DFT results

According to mBEEF, a neutral Ge interstitial in Ca2PdCu4Ge3 [P-4m2] (30-atom cell, from the pure elements) (remark: doubtful: it includes the strain energy of another functional's geometry) has a defect formation energy of 1.37 eV.
At the DFT-r2SCAN level, Ta<sub>9</sub>Pd<sub>25</sub>Si<sub>2</sub> [Immm] (mid pair) shows a N(E) within ~0.4 eV of E<sub>F</sub> of 0.408 states/eV per atom and a pair association energy (negative favors association) of 0.144 eV.
At the DFT-HSE06 level, SrMoNiP<sub>2</sub> [I-4m2] (remark: doubtful: a missing or small moment may come from starting with too little spin, or none) shows a N(E) within ~0.2 eV of E<sub>F</sub> of 0.304 states/eV per atom.
According to DFT-HSE06, neutral interstitial Ga in In<sub>3</sub>Ga<sub>2</sub>P<sub>4</sub>Sb [P1] (vs. pure elements, 40 atoms/cell) (remark: doubtful: it includes the strain energy of another functional's geometry) has a defect formation energy of 3.11 eV.
At the DFT-PBEsol level, Mg<sub>2</sub>ZrRh(110) surface [P4mm] (d<sub>slab</sub> = 6.9 Å) shows a N(E) within ~0.2 eV of E<sub>F</sub> of 0.739 states/eV per atom.
According to DFT-HSE06, TiCoAl(001) surface [Cmcm] (d<sub>slab</sub> = 10.0 Å) has a N(E) within ~0.2 eV of E<sub>F</sub> of 0.480 states/eV per atom.
According to DFT-PBEsol, CrCoP [Pnma] has a V/N of 10.7 Å³/atom.
According to DFT-PBEsol, Mg<sub>2</sub>CdZnS<sub>4</sub> [Cm] has a ΔE<sub>f</sub> of -1.06 eV atom⁻¹.
According to BEEF-vdW, Cr<sub>4</sub>InAlC<sub>2</sub>(11-20) surface [P-6m2] (d<sub>slab</sub> = 7.2 Å) (remark: doubtful) has a WF of 4.25 eV.
According to DFT-PBEsol, Ru<sub>2</sub>BiO<sub>6</sub> [P-31m] has a N(E) within ~0.4 eV of E<sub>F</sub> of 0.766 states/eV per atom.
According to DFT-PBEsol, CoPt3Cu2 [Pmm2] has a magnetic moment of 0.39 μB/atom.
According to DFT-PBEsol, the (110) surface of FeCoZn [I4mm] (10.1 Å film) has a N(E) within ~0.2 eV of E<sub>F</sub> of 0.732 states/eV per atom, a spin polarization near the Fermi level of -36.99 % and a largest atomic spin magnetic moment of 2.611 Bohr magnetons.
At the DFT-r2SCAN level, a neutral Cu interstitial in La3CuAl3Si2 [P31m] (27-atom cell) shows a N(E) within ~0.4 eV of E<sub>F</sub> of 0.381 states/eV per atom.
At the DFT-r2SCAN level, LaBiO<sub>3</sub>(10-11) surface [R-3] (d<sub>slab</sub> = 10.2 Å) shows an ionization potential of 5.75 eV.
According to DFT (LDA), Ir3SeSTe4 [Cm] has a computed band-gap energy of 0.00 eV.
According to DFT-r2SCAN, 2H delafossite cuprous aluminate(10-10) surface (d<sub>slab</sub> = 4.9 Å) has an ionization potential of 4.79 eV.
At the DFT (LDA) level, a neutral vacant Ge site (site 5 of 15) in ordered Sn<sub>0.0625</sub>Ge<sub>0.9375</sub> [R3m] (supercell size: 48 atoms, chemical potential limit: Sn-rich) (remark: doubtful: it includes the strain energy of another functional's geometry) shows a defect formation energy of 2.73 eV.
At the HSEsol level, BaAuSb [P6<sub>3</sub>/mmc] (remark: doubtful) shows a computed largest spacing between adjacent energy levels near the Fermi level of 0.257 eV and a computed gap between the highest occupied and lowest unoccupied levels of 0.257 eV.
At the HISS level, LaNiAgSi<sub>2</sub>(100) surface [P4/nmm] (d<sub>slab</sub> = 8.3 Å) (remark: doubtful: it includes the strain energy of another functional's geometry) shows a surface energy per unit area of 1.54 J/m².
According to DFT-HSE06, ordered Cd<sub>0.5</sub>Zn<sub>0.5</sub>O [Cmc2<sub>1</sub>] has a V/N of 13.0 Å³/atom.
At the DFT-PBEsol level, a neutral Ag-on-Se antisite in AgCu2SbSe4 [I-42m] (32-atom cell) shows a N(E) within ~0.4 eV of E<sub>F</sub> of 0.313 states/eV per atom.
According to DFT-r2SCAN, BaCu<sub>2</sub>P<sub>2</sub>(101) surface [I4/mmm] (d<sub>slab</sub> = 11.3 Å) has a surface energy per unit area of 0.79 J/m².
At the DFT-HSE06 level, a neutral Au-on-Y antisite defect in Y<sub>2</sub>AuIn<sub>8</sub> [Cmmm] (supercell size: 33 atoms) shows a N(E) within ~0.4 eV of E<sub>F</sub> of 0.328 states/eV per atom.
At the DFT-PBEsol level, Ru<sub>3</sub>RhAl<sub>4</sub>(110) surface [P4/mmm] (d<sub>slab</sub> = 8.4 Å) shows a surface energy per unit area of 2.50 J/m².
At the HISS+SOC level, MgLa2N2 [I4/mmm] shows a computed band-gap energy of 0.00 eV.
According to r2SCAN+rVV10, TiMo<sub>3</sub>Te<sub>8</sub> [Pmm2] has a N(E) within ~0.4 eV of E<sub>F</sub> of 0.425 states/eV per atom.
According to r2SCAN+D3(BJ), As replacing Ge in PdPtGe [P6<sub>3</sub>mc] (1 of 12 replaced) has a N(E) within ~0.4 eV of E<sub>F</sub> of 0.329 states/eV per atom.
According to DFT-r2SCAN, a neutral Sn-on-Se antisite defect in ordered SnSe<sub>0.25</sub>Te<sub>0.75</sub> [P2/c] (supercell size: 32 atoms) (remark: doubtful: the cells may differ in a second way, such as a distortion that only some of them made, so their differences needn't come from the stated change) has a maximum change in position of a host atom of 0.183 Å.
According to DFT-HSE06, Mg<sub>5</sub>ZnO<sub>6</sub>(110) surface [P-4m2] (d<sub>slab</sub> = 4.0 Å) has an electron affinity of 2.87 eV.
According to r2SCAN+rVV10, a neutral Si-on-P antisite defect in NiSiP<sub>2</sub> [P-4m2] (vs. pure elements, 32 atoms/cell) has a defect formation energy of 1.12 eV.
According to DFT-r2SCAN, Ca replacing Sr in SrPdSb [I4<sub>1</sub>md] (1 of 10 replaced) has an a-axis lattice constant of 4.518 Å, a lattice parameter c of 15.82 Å, a mean dopant-site bond length (CN = 12) of 3.427 Å and a volumetric strain based on volume per atom of -0.812 %.
At the MACE-MPA-0 (machine-learned potential) level, neutral interstitial C in Zr<sub>8</sub>C<sub>3</sub>N<sub>2</sub> [C2/m] (vs. pure elements, 26 atoms/cell) shows a defect formation energy of -1.82 eV.